Calculations on IrInGe [Pnma] with r2SCAN yield a density of electronic states at ε$_F$ of 0.42 per eV per atom.